Calculated properties

Compound & Symmetry & Case & Functional & Remark & Result \\
\hline
MnHgTe$_{2}$ (11$\bar{2}$0) surface & #166 & 3.8 Å thin film & HSE06 hybrid DFT & - & E$_{vac}$ − E$_{CBM}$ 4.00 eV \\
TaW & Fd-3m & (110) surface, 4.5 Å film & GGA-PBEsol & - & theoretical E$_{g}$ 0.00 eV \\
Sc$_{2}$IrCo & #225 & - & GGA-PBEsol & - & magnetization M 0.06 μB per atom \\
La$_{2}$Au$_{4}$Ag$_{3}$ (001) surface & #69 & 14.5 Å thin film & r2SCAN+SOC & - & work function φ 3.80 eV \\
Ga4AlAs3Sb2 & Cm & - & HSE06 hybrid DFT & - & theoretical E$_{g}$ 0.35 eV \\
InGeTe & R-3m & Al substituting for In, 1 in 8 & MACE-MPA-0+D3(BJ) (machine-learned potential) & - & substitutional energy -0.19 eV \\
Na$_{2}$Li$_{2}$SrP$_{2}$ & #166 & - & SevenNet-l3i5 (machine-learned potential) & - & lowest optical-branch frequency at the BZ center (negative for an imaginary mode) 98.16 cm^-1 \\
MgCuS2 & P3m1 & (11-20) surface, 5.7 Å film & GGA-PBEsol & - & work function φ 5.45 eV \\
TiNbSi & P-62m & (10-10) surface, 5.9 Å film & r2SCAN meta-GGA & - & work function φ 3.91 eV \\
GaAlSb$_{2}$ (110) surface & #122 & 17.4 Å thin film & HSE06 hybrid DFT & - & theoretical E$_{g}$ 1.16 eV \\
AsP3 & R3 & - & GGA-PBEsol & - & atomic volume 19.4 Å³ per atom \\
SrCu & Pnma & Hf substituting for Sr (7-fold site), 1 in 16 & MACE-MPA-0 (machine-learned potential) & - & substitutional energy 1.40 eV \\
TaSn2S3TeSe2 & Cm & - & MS2 & doubtful: the average over energy may be far from the value at the Fermi level itself, and can even change the other way & mean density of states in a window of roughly ±0.4 eV centred on E$_{F}$ 0.369 states/eV per atom \\
Hg$_{2}$ZnTe$_{3}$ & #156 & - & HSE06 hybrid DFT & - & theoretical width of the largest electronic gap close to E$_{F}$ 0.455 eV; theoretical occupied-unoccupied gap 0.455 eV \\
GaAl4As5 & I-4m2 & (100) surface, 8.0 Å film & HSE06 hybrid DFT & - & E$_{vac}$ − E$_{VBM}$ 5.77 eV \\
ZrTi$_{5}$C$_{6}$ & #12 & - & r2SCAN meta-GGA & - & a 5.390 Å; cell parameter along the b axis 9.335 Å; c-axis length 5.390 Å \\
Li$_{3}$AlGa$_{2}$O$_{6}$ (010) surface & #8 & 13.8 Å thin film & HSE12 & - & theoretical lowest direct band-gap energy E$_{dir}$ 3.777 eV \\
Sc$_{3}$In$_{3}$TiSe$_{8}$ & #166 & - & r2SCAN-L & - & theoretical occupied-unoccupied gap 0.000 eV \\
SrRhAs & #194 & neutral arsenic monovacancy, vs. pure elements, 24 atoms/cell & SCAN+rVV10 & doubtful: it includes the strain energy of another functional's geometry & ΔE$_{f}$ 3.34 eV \\
NiAs-type CoS & P63/mmc & (10-10) surface, 14.3 Å film & MS-PBEl & doubtful: it includes the strain energy of another functional's geometry & surface energy γ 0.57 J/m2 \\
InSb$_{2}$Se & - & neutral indium monovacancy in a sheet, 36-atom simulation cell & GGA-PBEsol & - & vertical distance between the top and bottom atoms 5.334 Å; mean radial displacement of the defect's first coordination shell (positive outward) -0.529 Å; largest displacement magnitude among host-lattice atoms 0.596 Å \\
Hf$_{6}$CuZn$_{5}$ & #12 & neutral hafnium-on-zinc antisite defect (site 3 of 3), 24-atom simulation cell & GGA-PBEsol & - & mean density of states in a window of roughly ±0.4 eV centred on E$_{F}$ 0.911 states/eV per atom \\
Ag$_{14}$GaGe & #38 & neutral nitrogen at an interstitial site, vs. pure elements, 32 atoms/cell & MACE-MPA-0 (machine-learned potential) & - & ΔE$_{f}$ 1.70 eV \\
Sc$_{2}$PtSn & #11 & neutral scandium monovacancy (next to 4 Pt, 5 Sc and 3 Sn), vs. pure elements, 32 atoms/cell & GGA-PBEsol & - & ΔE$_{f}$ 2.64 eV \\